When r-BN (R3m) is calculated with LDA, the G<sub>H</sub> is 98.67 GPa, the Hill-averaged Young's modulus is 240.8 GPa, the stiffness matrix element C11 is 924.9 GPa, the stiffness matrix element C12 is 220.0 GPa and the stiffness matrix element C13 is 0.83 GPa. As measured, BN (cubic, F-43m) has a shear modulus of 405 GPa (polycrystal, 298 K). As measured, BN (h-BN, P63/mmc) has a Young's modulus of 84 GPa (ceramic, 298 K).
We ran LDA on PbZnSeTe (Fmmm) (at 6 GPa) and found that its mean density of states in a window of roughly ±0.2 eV centred on E<sub>F</sub> is 0.451 states/eV per atom.
When shandite-type Pb<sub>2</sub>Rh<sub>3</sub>S<sub>2</sub> is calculated with r2SCAN, the average volume per atom is 19.1 A^3/atom.
We ran BLYP on Ti<sub>3</sub>SnO<sub>8</sub> (#81) (remark: doubtful) and found that its m<sub>h</sub>* (harmonic average over directions) is 2.748 m₀.
We ran GFN1-xTB (tight binding) on MnP-type nickel monosilicide (under uniaxial strain of -1% in the [010] direction) (remark: doubtful: it relaxed to a cell whose proportions differ from the given one's by over 8%) and found that its total energy per atom referenced to zero strain is 0.055 meV/atom and its uniaxial stress (tension positive) is -0.430 GPa.
We ran vdW-DF on Hf<sub>5</sub>Zr<sub>3</sub>Si<sub>8</sub> (#25) (at 2 GPa) and found that its average volume per atom is 18.5 A^3/atom.
We ran LDA on VTa<sub>2</sub>C<sub>3</sub> (#139) (biaxially strained by +0.75% in the (001) plane) and found that its mean density of states in a window of roughly ±0.2 eV centred on E<sub>F</sub> is 0.412 states/eV per atom, its total energy per atom referenced to zero strain is 3.194 meV/atom and its average in-plane stress (σ<sub>xx</sub> + σ<sub>yy</sub>)/2 (tensile > 0) is 6.229 GPa.
We ran PBE on Pt<sub>2</sub>SrAs<sub>2</sub> (#129) (under uniaxial strain of -1.5% in the [100] direction) and found that its total energy per atom referenced to zero strain is 0.961 meV/atom and its uniaxial stress (tension positive) is -0.935 GPa.